Computed values

At the r²SCAN level, an O atom (neighbours Ga at 1.93 Å (which has 5 O), In at 2.02 Å (4 O), In at 2.11 Å (5 O); 3.42 Å from the defect) at interstitial H (charge -1; as H on metal; nearest metals In at 1.8 Å, In at 2.0 Å, Ga at 2.8 Å, Ga at 2.8 Å and In at 3.2 Å) in amorphous indium gallium oxide with an atomic In:Ga ratio of 1:5 (remark: not checked against measurements; a learned potential made the glass; usually not the lowest form at this charge; includes a lasting rearrangement of the glass; without the cell's charged background, about 0.2 eV higher per unit of positive charge; with the core hole its sign may differ) shows an initial-state O 1s core-level binding energy shift relative to the O average in the defect-free film of -0.33 eV and an initial-state O 1s core-level binding energy shift relative to the same atom in the defect-free structure of -0.63 eV.
According to r²SCAN, an O atom (bonded to 1 Ga and 3 Zn; 3.73 Å from the defect) at interstitial H (charge -1; as a hydroxyl; nearest metals Zn at 2.2 Å, Zn at 2.5 Å, Ga at 2.7 Å, Ga at 2.8 Å and Ga at 3.0 Å) in amorphous gallium zinc oxide with an atomic Ga:Zn ratio of 1:1 (remark: not checked against measurements; a learned potential made the glass; metals trap two of the electrons; without the cell's charged background, about 0.2 eV higher per unit of positive charge; with the core hole its sign may differ) has an initial-state O 1s core-level binding energy shift relative to the O average in the defect-free film of -0.35 eV and an initial-state O 1s core-level binding energy shift relative to the same atom in the defect-free structure of -0.28 eV.
At the r²SCAN level, an O atom (bonded to 4 Ga; 3.01 Å from the defect) at an O vacancy (charge 0; the missing O was bonded to 3 Ga; nearest metals Ga at 1.6 Å, Ga at 1.7 Å, Ga at 2.1 Å, Zn at 2.8 Å and Ga at 3.0 Å) in amorphous gallium zinc oxide with an atomic Ga:Zn ratio of 5:1 (remark: not checked against measurements; a learned potential made the glass; with the core hole its sign may differ) shows an initial-state O 1s core-level binding energy shift relative to the O average in the defect-free film of 0.20 eV and an initial-state O 1s core-level binding energy shift relative to the same atom in the defect-free structure of -0.13 eV.
According to r²SCAN, an O atom (bonded to 1 In, 1 Ga and 1 Zn; 2.99 Å from the defect) at interstitial H (charge -1; as H on metal; nearest metals In at 1.7 Å, Zn at 2.2 Å, Ga at 3.0 Å, In at 3.1 Å and In at 3.5 Å) in amorphous phase of In-Ga-Zn-O with 10:1:1 cation stoichiometry (remark: not checked against measurements; a learned potential made the glass; usually not the lowest form at this charge; includes a lasting rearrangement of the glass; without the cell's charged background, about 0.2 eV higher per unit of positive charge; with the core hole its sign may differ) has an initial-state O 1s core-level binding energy shift relative to the O average in the defect-free film of -0.32 eV and an initial-state O 1s core-level binding energy shift relative to the same atom in the defect-free structure of 0.34 eV.
At the r²SCAN level, an O atom (bonded to 3 In and 1 Ga; 3.09 Å from the defect) at an O vacancy (charge 0; the missing O was bonded to 1 In and 2 Ga; nearest metals Ga at 1.7 Å, In at 1.8 Å, Ga at 2.4 Å, Ga at 3.4 Å and Ga at 3.4 Å) in amorphous indium gallium oxide with an atomic In:Ga ratio of 1:2 (remark: not checked against measurements; a learned potential made the glass; it may ionize in a larger cell; with the core hole its sign may differ) shows an initial-state O 1s core-level binding energy shift relative to the O average in the defect-free film of 0.14 eV and an initial-state O 1s core-level binding energy shift relative to the same atom in the defect-free structure of -0.08 eV.
At the r²SCAN level, an O atom (bonded to 1 In, 2 Ga and 1 Zn; 2.51 Å from the defect) at an O vacancy holding one H (charge -1; as H on metal; the missing O was bonded to 2 In, 1 Ga and 1 Zn; nearest metals In at 1.7 Å, Zn at 2.2 Å, Ga at 2.3 Å, In at 3.1 Å and Ga at 3.4 Å) in amorphous In-Ga-Zn oxide (In:Ga:Zn = 2:3:1) (remark: not checked against measurements; a learned potential made the glass; it may ionize in a larger cell; metals trap two of the electrons, and in HSE06 such forms are almost never as stable as charge +1; without the cell's charged background, about 0.2 eV higher per unit of positive charge; with the core hole its sign may differ) shows an initial-state O 1s core-level binding energy shift relative to the O average in the defect-free film of -0.28 eV and an initial-state O 1s core-level binding energy shift relative to the same atom in the defect-free structure of -0.29 eV.
At the r²SCAN level, an O atom (bonded to 2 In and 2 Ga; 3.43 Å from the defect) at interstitial H (charge +1; as a hydroxyl; nearest metals Ga at 2.6 Å, In at 2.7 Å, In at 2.8 Å, In at 2.8 Å and Ga at 3.1 Å) in amorphous indium gallium oxide with an atomic In:Ga ratio of 2:1 (remark: not checked against measurements; a learned potential made the glass; without the cell's charged background, about 0.2 eV higher per unit of positive charge; with the core hole its sign may differ) shows an initial-state O 1s core-level binding energy shift relative to the O average in the defect-free film of 0.48 eV and an initial-state O 1s core-level binding energy shift relative to the same atom in the defect-free structure of 0.29 eV.
According to r²SCAN, an O atom (bonded to 3 Ga; 2.87 Å from the defect) at an O vacancy with one H 3.0 Å away (charge -1; as H on metal; the missing O was bonded to 3 Ga; the metals nearest to the vacant site are Ga at 1.5 Å, Ga at 1.8 Å, Ga at 2.3 Å, Ga at 3.2 Å and Ga at 3.5 Å) in amorphous Ga2O3 (remark: not checked against measurements; a learned potential made the glass; metals trap two of the electrons; without the cell's charged background, about 0.2 eV higher per unit of positive charge; with the core hole its sign may differ) has an initial-state O 1s core-level binding energy shift relative to the O average in the defect-free film of -0.08 eV and an initial-state O 1s core-level binding energy shift relative to the same atom in the defect-free structure of 0.03 eV.
At the r²SCAN level, an O atom (bonded to 1 In and 3 Zn; 3.97 Å from the defect) at an O vacancy holding one H (charge -1; as H on metal; the missing O was bonded to 2 In and 1 Zn; nearest metals In at 1.7 Å, Zn at 1.8 Å, In at 2.6 Å, Zn at 2.8 Å and In at 3.0 Å) in amorphous In-Zn oxide (In:Zn = 1:5) (remark: not checked against measurements; a learned potential made the glass; it may ionize in a larger cell; metals trap two of the electrons, and in HSE06 such forms are almost never as stable as charge +1; without the cell's charged background, about 0.2 eV higher per unit of positive charge; with the core hole its sign may differ) shows an initial-state O 1s core-level binding energy shift relative to the O average in the defect-free film of -0.21 eV and an initial-state O 1s core-level binding energy shift relative to the same atom in the defect-free structure of -0.19 eV.
According to r²SCAN, an O vacancy (charge 0) in amorphous In2O3 (remark: not checked against measurements; a learned potential made the glass; with the core hole its sign may differ; most sites may ionize in a larger cell; some sites aren't minima in HSE06; some sites include a lasting rearrangement of the glass) has a site-averaged initial-state chemical shift of the O 1s binding energy (mean for neighbouring O atoms up to 4 Å from the defect, relative to their own defect-free values, 21 defect sites) of 0.06 eV, an initial-state ΔEB(O 1s) (mean for the defect's O neighbors within 4 Å, referenced to the same atoms in the defect-free cell, lowest of 21 sites) of -0.07 eV, an initial-state O 1s core-level shift (CLS) in binding energy, averaged over O within a 4 Å radius of the defect versus the same atoms in the pristine host, highest among 21 defect sites of 0.24 eV and a 1σ of ΔEB(O 1s, initial state) over 21 sites, each averaged over O within 4 Å of the defect, referenced to those atoms without the defect of 0.08 eV.
According to r²SCAN, an O atom (bonded to 2 Ga and 1 Zn; to 2 Ga and 2 Zn without the defect; 3.93 Å from the defect) at interstitial H (charge -1; as H on metal; nearest metals Ga at 1.6 Å, Zn at 1.8 Å, Ga at 3.1 Å, In at 3.2 Å and Ga at 3.3 Å) in amorphous phase of In-Ga-Zn-O with 1:3:2 cation stoichiometry (remark: not checked against measurements; a learned potential made the glass; usually not the lowest form at this charge; without the cell's charged background, about 0.2 eV higher per unit of positive charge; with the core hole its sign may differ) has an initial-state O 1s core-level binding energy shift relative to the O average in the defect-free film of -0.34 eV and an initial-state O 1s core-level binding energy shift relative to the same atom in the defect-free structure of -0.25 eV.
At the r²SCAN level, an O atom (bonded to 2 Ga and 1 Zn; 2.93 Å from the defect) at an O vacancy holding one H (charge -1; as H on metal; the missing O was bonded to 2 Ga and 2 Zn; nearest metals Ga at 1.6 Å, Ga at 2.1 Å, Zn at 2.4 Å, Zn at 3.3 Å and Zn at 3.4 Å) in amorphous Ga-Zn oxide (Ga:Zn = 2:1) (remark: not checked against measurements; a learned potential made the glass; metals trap two of the electrons; includes a lasting rearrangement of the glass; without the cell's charged background, about 0.2 eV higher per unit of positive charge; with the core hole its sign may differ) shows an initial-state O 1s core-level binding energy shift relative to the O average in the defect-free film of -0.04 eV and an initial-state O 1s core-level binding energy shift relative to the same atom in the defect-free structure of -0.03 eV.
According to r²SCAN, an O atom (bonded to 2 In and 2 Zn; 2.83 Å from the defect) at interstitial H (charge -1; as H on metal; nearest metals Zn at 1.7 Å, Zn at 1.8 Å, Zn at 2.9 Å, Zn at 2.9 Å and In at 3.1 Å) in amorphous In-Ga-Zn oxide (In:Ga:Zn = 5:1:6) (remark: not checked against measurements; a learned potential made the glass; usually not the lowest form at this charge; without the cell's charged background, about 0.2 eV higher per unit of positive charge; with the core hole its sign may differ) has an initial-state O 1s core-level binding energy shift relative to the O average in the defect-free film of 0.01 eV and an initial-state O 1s core-level binding energy shift relative to the same atom in the defect-free structure of -0.04 eV.
According to r²SCAN, an O atom (bonded to 2 In and 2 Zn; 3.52 Å from the defect) at interstitial H (charge +1; as a hydroxyl; nearest metals Zn at 2.3 Å, Zn at 2.3 Å, Zn at 2.6 Å, In at 2.6 Å and In at 2.8 Å) in amorphous indium zinc oxide with an atomic In:Zn ratio of 1:1 (remark: not checked against measurements; a learned potential made the glass; without the cell's charged background, about 0.2 eV higher per unit of positive charge; with the core hole its sign may differ) has an initial-state O 1s core-level binding energy shift relative to the O average in the defect-free film of 0.30 eV and an initial-state O 1s core-level binding energy shift relative to the same atom in the defect-free structure of 0.10 eV.
At the r²SCAN level, an O atom (bonded to 2 In and 2 Zn; 2.84 Å from the defect) at an O vacancy holding one H (charge -1; as H on metal; the missing O was bonded to 1 Ga and 3 Zn; nearest metals Ga at 1.8 Å, Zn at 1.9 Å, Zn at 2.5 Å, Zn at 2.9 Å and Zn at 3.3 Å) in amorphous phase of In-Ga-Zn-O with 2:1:3 cation stoichiometry (remark: not checked against measurements; a learned potential made the glass; it may ionize in a larger cell; metals trap two of the electrons, and in HSE06 such forms are almost never as stable as charge +1; without the cell's charged background, about 0.2 eV higher per unit of positive charge; with the core hole its sign may differ) shows an initial-state O 1s core-level binding energy shift relative to the O average in the defect-free film of -0.25 eV and an initial-state O 1s core-level binding energy shift relative to the same atom in the defect-free structure of 0.00 eV.
According to r²SCAN, an O atom (bonded to 2 In and 1 Zn; 2.84 Å from the defect) at interstitial H (charge +1; as a hydroxyl; nearest metals In at 2.6 Å, In at 2.6 Å, In at 2.6 Å, In at 2.8 Å and In at 3.4 Å) in amorphous indium zinc oxide with an atomic In:Zn ratio of 5:1 (remark: not checked against measurements; a learned potential made the glass; without the cell's charged background, about 0.2 eV higher per unit of positive charge; with the core hole its sign may differ) has an initial-state O 1s core-level binding energy shift relative to the O average in the defect-free film of -0.31 eV and an initial-state O 1s core-level binding energy shift relative to the same atom in the defect-free structure of 0.38 eV.